Q: What does GGA-PBE give for Au₂In [Amm2] (-3% biaxial strain parallel to (001))?
A: The lattice parameter along the a axis is 4.264 Å, the lattice constant b is 3.246 Å, the cell parameter along the c axis is 17.42 Å, the density is 14.01 g/cc, the average nearest-neighbor distance is 2.842 Å and the shortest Au nearest-neighbour distance is 2.796 Å.

Q: What does rev-vdW-DF2 give for Si₆C₅Ge [P3m1]?
A: The lattice parameter along the a axis is 3.063 Å, the cell parameter along the c axis is 18.43 Å, the density is 3.339 g/cc and the average nearest-neighbor distance is 1.935 Å.

Q: What does r2SCAN meta-GGA give for SnGe [Imm2] (under uniaxial strain of -1% in the [010] direction)?
A: The lattice parameter along the a axis is 4.327 Å, the lattice constant b is 4.291 Å, the cell parameter along the c axis is 18.54 Å, the density is 5.539 g/cc, the average nearest-neighbor distance is 2.611 Å and the shortest Ge nearest-neighbour distance is 2.544 Å.

Q: What does GGA-PBE give for Ti5TaC4 [P3m1]?
A: The lattice parameter along the a axis is 3.087 Å, the cell parameter along the c axis is 15.20 Å, the density is 6.198 g/cc and the average nearest-neighbor distance is 2.109 Å.

Q: What does GGA-PBE give for AgCu2Sb [P3m1] (+1.5% uniaxial strain along [11-20])?
A: The lattice parameter along the a axis is 4.346 Å, the cell parameter along the c axis is 12.82 Å, the density is 8.391 g/cc, the average nearest-neighbor distance is 2.627 Å, the shortest Ag nearest-neighbour distance is 2.549 Å and the distance from silver to the furthest atom in its first coordination sphere is 3.263 Å.

Task: estimate the GGA-PBEsol result for Nb₃RuN₄ [P3m1] (+0.75% biaxial strain parallel to (0001)).
Answer: lattice parameter along the a axis 3.128 Å, cell parameter along the c axis 9.967 Å, density 8.566 g/cc, average nearest-neighbor distance 2.136 Å, shortest Nb nearest-neighbour distance 2.143 Å and distance from niobium to the furthest atom in its first coordination sphere 2.317 Å

Q: What does GGA-PBEsol give for ScTaC₂ [R-3m] (+1.6% biaxial strain parallel to (0001))?
A: The lattice parameter along the a axis is 3.221 Å, the cell parameter along the c axis is 15.62 Å, the density is 8.873 g/cc, the average nearest-neighbor distance is 2.248 Å, the shortest Ta nearest-neighbour distance is 2.226 Å and the distance from tantalum to the furthest atom in its first coordination sphere is 2.226 Å.

Task: estimate the GGA-PBE result for VNbO₄ [Pmma].
Answer: lattice parameter along the a axis 6.152 Å, lattice constant b 3.972 Å, cell parameter along the c axis 8.798 Å, density 3.210 g/cc and average nearest-neighbor distance 1.886 Å